Calculated properties

crystal	space group	case	method	remark	result
wurtzite ZnO	P63mc	Si on O's site, in the growth that favours it most, with chemical potentials relative to the elements of -2.73 eV for Si and -3.28 eV for O	r2SCAN with HSE06 band edges	not checked against measurements	formation energy E_f of the defect with charge +2 for a Fermi level at the top of the valence band 1.08 eV
ZnInGaO4	R3m, #160	Si(O) defect, Wyckoff 3a site with 1 Zn + 3 In neighbours, mean distance 2.13 Å, under the most favourable growth conditions, Δμ_Si = -3.15 eV and Δμ_O = -3.07 eV relative to the elemental phases	r2SCAN with HSE06 band edges	a lower state may be missing; an unsure finite-size correction; not checked against measurements	formation energy E_f of the defect with charge +6 for a Fermi level at the top of the valence band -7.81 eV; formation energy E_f of the defect with charge +4 for a Fermi level at the top of the valence band -5.77 eV; formation energy (EF = Eg/2) 0.28 eV
β-Si3N4	P63/m	interstitial B, with the pure elements as reservoirs	hybrid DFT (HSE06)	a lower state may be missing; not checked against measurements	formation energy E_f of the defect with charge +3 for a Fermi level at the top of the valence band -0.37 eV; formation energy E_f of the defect with charge +2 for a Fermi level at the top of the valence band 0.72 eV; formation energy E_f of the defect with charge -3 for a Fermi level at the top of the valence band 18.13 eV
HfZrO4	P-1	interstitial W, an ordered alloy, in the growth that favours it most, with chemical potentials relative to the elements of 0 eV for W	r2SCAN with HSE06 band edges	a lower state may be missing; an unsure finite-size correction; not checked against measurements	formation energy E_f of the defect with charge +6 for a Fermi level at the top of the valence band -9.15 eV; formation energy E_f of the defect with charge +5 for a Fermi level at the top of the valence band -8.11 eV; formation energy E_f of the defect with charge +4 for a Fermi level at the top of the valence band -6.30 eV
Cu2O	Pn-3m, #224	Pt(Cu) defect, optimal growth conditions for doping, Pt at -0.71 eV and Cu at 0 eV on a chemical-potential scale where the pure elements are 0	r2SCAN with HSE06 band edges	not checked against measurements	formation energy E_f of the defect with charge 0 for a Fermi level at the top of the valence band 1.55 eV; formation energy E_f of the defect with charge -1 for a Fermi level at the top of the valence band 2.95 eV; formation energy (EF = Eg/2) 1.55 eV
ZrO2	Pca21, #29	Co(i) defect, each chemical potential set to the energy per atom of the pure element	hybrid DFT (HSE06)	a lower state may be missing; a hybrid suits this metal reservoir poorly; not checked against measurements	formation energy E_f of the defect with charge 0 for a Fermi level at the top of the valence band 3.34 eV; formation energy E_f of the defect with charge -1 for a Fermi level at the top of the valence band 8.49 eV
YAG (Y3Al5O12)	-	Na(Y) defect, optimal growth conditions for doping, Na at -2.44 eV and Y at -8.43 eV on a chemical-potential scale where the pure elements are 0	r2SCAN with HSE06 band edges + a polaron self-interaction correction	not checked against measurements	formation energy E_f of the defect with charge -1 for a Fermi level at the top of the valence band 4.79 eV
cubic BAs	-	Ta(B) defect, optimal growth conditions for doping, Ta at -1.83 eV and B at -0.24 eV on a chemical-potential scale where the pure elements are 0	r2SCAN with HSE06 band edges	not checked against measurements	formation energy E_f of the defect with charge +2 for a Fermi level at the top of the valence band 5.65 eV; formation energy E_f of the defect with charge +1 for a Fermi level at the top of the valence band 5.84 eV; formation energy E_f of the defect with charge 0 for a Fermi level at the top of the valence band 6.61 eV; formation energy E_f of the defect with charge -1 for a Fermi level at the top of the valence band 7.89 eV; formation energy E_f of the defect with charge -2 for a Fermi level at the top of the valence band 9.71 eV; formation energy (EF = Eg/2) 6.61 eV
α-GeTe	-	K(Ge) defect, optimal growth conditions for doping, K at -2.15 eV and Ge at 0 eV on a chemical-potential scale where the pure elements are 0	r2SCAN+rVV10 with HSE06 band edges	not checked against measurements	formation energy E_f of the defect with charge -1 for a Fermi level at the top of the valence band 0.76 eV; formation energy (EF = Eg/2) 0.40 eV
ζ-Nb2O5	-	Cu(i) defect, best-case growth conditions for incorporation, μ_Cu = 0 eV with the elemental standard state as zero	r2SCAN with HSE06 band edges + a hydrogenic model with r2SCAN's band mass	a lower state may be missing; not checked against measurements	formation energy E_f of the defect with charge 0 for a Fermi level at the top of the valence band 1.91 eV
cubic Y2O3	-	Cl(i) defect, best-case growth conditions for incorporation, μ_Cl = -1.2 eV with the elemental standard state as zero	r2SCAN with HSE06 band edges + a polaron self-interaction correction	a lower state may be missing; not checked against measurements	formation energy E_f of the defect with charge 0 for a Fermi level at the top of the valence band 3.05 eV
zinc-blende InP	F-43m	Au on In's site, in the growth that favours it most, with chemical potentials relative to the elements of -0.04 eV for Au and -0.49 eV for In	r2SCAN+rVV10 with HSE06 band edges	not checked against measurements	formation energy E_f of the defect with charge 0 for a Fermi level at the top of the valence band 1.99 eV; formation energy E_f of the defect with charge -1 for a Fermi level at the top of the valence band 2.54 eV; formation energy E_f of the defect with charge -2 for a Fermi level at the top of the valence band 3.52 eV; formation energy (EF = Eg/2) 1.84 eV
monoclinic As2Se3	-	W(i) defect, best-case growth conditions for incorporation, μ_W = -1.38 eV with the elemental standard state as zero	r2SCAN+rVV10 with HSE06 band edges	a lower state may be missing; the defect may not keep this charge in a larger cell; an unsure finite-size correction; not checked against measurements	formation energy E_f of the defect with charge +5 for a Fermi level at the top of the valence band 2.16 eV; formation energy E_f of the defect with charge +4 for a Fermi level at the top of the valence band 1.65 eV
zincblende GaSb	F-43m, #216	W(Ga) defect, optimal growth conditions for doping, W at 0 eV and Ga at -0.42 eV on a chemical-potential scale where the pure elements are 0	r2SCAN+rVV10 with HSE06 band edges	an unsure finite-size correction; the defect may not keep this charge in a larger cell; not checked against measurements	formation energy E_f of the defect with charge -2 for a Fermi level at the top of the valence band 5.52 eV; formation energy E_f of the defect with charge -3 for a Fermi level at the top of the valence band 6.94 eV
WO3	P21/c, #14	Si(W) defect, optimal growth conditions for doping, Si at -6.86 eV and W at -5.96 eV on a chemical-potential scale where the pure elements are 0	r2SCAN with HSE06 band edges	not checked against measurements	formation energy E_f of the defect with charge +1 for a Fermi level at the top of the valence band 2.92 eV; formation energy E_f of the defect with charge -2 for a Fermi level at the top of the valence band 6.95 eV
h-BN	-	Mn(B) defect, optimal growth conditions for doping, Mn at -0.42 eV and B at -1.77 eV on a chemical-potential scale where the pure elements are 0	r2SCAN+rVV10 with HSE06 band edges	not converged with the cell's size; not checked against measurements	formation energy E_f of the defect with charge +1 for a Fermi level at the top of the valence band 1.63 eV; formation energy E_f of the defect with charge 0 for a Fermi level at the top of the valence band 3.83 eV; formation energy E_f of the defect with charge -1 for a Fermi level at the top of the valence band 7.38 eV; formation energy E_f of the defect with charge -2 for a Fermi level at the top of the valence band 12.76 eV; formation energy (EF = Eg/2) 3.83 eV
α-quartz SiO2	P3221	interstitial C, in the growth that favours it most, with chemical potentials relative to the elements of 0 eV for C	r2SCAN with HSE06 band edges	a lower state may be missing; an unsure finite-size correction; not checked against measurements	formation energy E_f of the defect with charge +4 for a Fermi level at the top of the valence band -1.41 eV
ordered Ge0.25Si0.75	P-4m2, #115	Hf(Ge) defect, ordered alloy, under the most favorable growth conditions for the defect, Δμ_Hf = -1.72 eV and Δμ_Ge = 0 eV relative to the elemental phases	r2SCAN with HSE06 band edges	the defect may not keep this charge in a larger cell; not checked against measurements	formation energy E_f of the defect with charge -1 for a Fermi level at the top of the valence band 5.69 eV
rutile TiO2	-	Pt(Ti) defect, each chemical potential set to the energy per atom of the pure element	hybrid DFT (HSE06)	a hybrid suits this metal reservoir poorly; not checked against measurements	formation energy E_f of the defect with charge -2 for a Fermi level at the top of the valence band 14.18 eV
trigonal YOF	-	N(i) defect, best-case growth conditions for incorporation, μ_N = -1.03 eV with the elemental standard state as zero	r2SCAN with HSE06 band edges	a lower state may be missing; not checked against measurements	formation energy E_f of the defect with charge +2 for a Fermi level at the top of the valence band 1.08 eV; formation energy E_f of the defect with charge +1 for a Fermi level at the top of the valence band 3.04 eV; formation energy E_f of the defect with charge 0 for a Fermi level at the top of the valence band 5.88 eV; formation energy E_f of the defect with charge -1 for a Fermi level at the top of the valence band 8.59 eV; formation energy E_f of the defect with charge -2 for a Fermi level at the top of the valence band 12.93 eV; formation energy (EF = Eg/2) 5.27 eV
alpha-GaN	-	F(i) defect, best-case growth conditions for incorporation, μ_F = -3.79 eV with the elemental standard state as zero	r2SCAN with HSE06 band edges	a lower state may be missing; not checked against measurements	formation energy E_f of the defect with charge +1 for a Fermi level at the top of the valence band 4.34 eV; formation energy E_f of the defect with charge -1 for a Fermi level at the top of the valence band 5.63 eV; formation energy (EF = Eg/2) 4.02 eV
rutile SnO2	-	Mo(i) defect, best-case growth conditions for incorporation, μ_Mo = -0.73 eV with the elemental standard state as zero	r2SCAN with HSE06 band edges	a lower state may be missing; not checked against measurements	formation energy E_f of the defect with charge +2 for a Fermi level at the top of the valence band -0.94 eV
2H-WS2	-	Pb(W) defect, optimal growth conditions for doping, Pb at -1.34 eV and W at -2.74 eV on a chemical-potential scale where the pure elements are 0	r2SCAN+rVV10 with HSE06 band edges	a lower state may be missing; not checked against measurements	formation energy E_f of the defect with charge +1 for a Fermi level at the top of the valence band 5.55 eV; formation energy E_f of the defect with charge 0 for a Fermi level at the top of the valence band 5.51 eV
cubic diamond (C)	-	B(i) defect, best-case growth conditions for incorporation, μ_B = -0.19 eV with the elemental standard state as zero	r2SCAN with HSE06 band edges	a lower state may be missing; the guest may have taken a host atom's site; not checked against measurements	formation energy E_f of the defect with charge 0 for a Fermi level at the top of the valence band 10.98 eV; formation energy E_f of the defect with charge -2 for a Fermi level at the top of the valence band 18.61 eV